compound; symmetry; system; functional; remark; result
CuIn₂LiTe₄; I-4; -; r2SCAN+rVV10; -; "density 5.42 g/cm³; energy above competing phases 6 meV/atom; cohesive energy 3.17 eV/atom"
CdMg₂Te₃; Cc; -; DD-r2SCANH with spin-orbit coupling; -; excess of the least direct gap over the band gap by DD-r2SCANH 0.00 eV
Hf₃OZr; C2/m; -; DFT (r2SCAN); -; formation energy -1.18 eV/atom
CaNi₄Zn; Cmmm; -; r2SCAN+rVV10; -; magnetic moment 0.00 μB/atom
Zn15Sn16BSb32; P-4; -; DFT-PBEsol; -; volume 30.7 Å³/atom
LiNiRuSi; F-43m; -; DFT (r2SCAN); -; bulk modulus 195 GPa
O₂₄Sr₈Ti₇Zr; I4mm; -; hybrid DFT (HSE06); -; computed band gap 3.42 eV
PbMg8Hg8Cd15Se32; P-4; gap: own, wavelength: 589, thickness: 500; DFT (r2SCAN); -; "computed height of the onset of absorption above the band gap 0.64 eV; computed Kane energy of the transition across the least direct gap 0.00 eV; refractive index at 589 nm 2.79; birefringence at 589 nm 0.007"
Si₁₅TiZr₄₈; P1; Ti at infinite dilution; DFT (r2SCAN); with the Ti on Zr; "heat of solution of the dopant 0.18 eV; heat of solution of the dopant at saturation 0.22 eV; change of volume by one atom of the dopant -5.1 Å³; binding energy of the dopant with a vacancy 0.09 eV"
ScZr6N8; Fm-3m; (100) surface; PET-MAD, on structures that it relaxed and DFT didn't; on the ScZr2N4 side of (100), O next to Zr, H to N; energy of H2O's fragments side by side by a learned potential, which relaxed the structures -2.33 eV
Ca3P2; C2/m; Ge on P's site; r2SCAN+rVV10, against HSE06's band edges; -; "defect's deepest level, from the nearer band edge 1.15 eV; Ge's donor level below the conduction-band bottom 1.80 eV; height of Ge's acceptor level above the valence-band top 1.15 eV"
zinc-blende aluminum phosphide; -; -; DFT (r2SCAN); -; volume 20.5 Å³/atom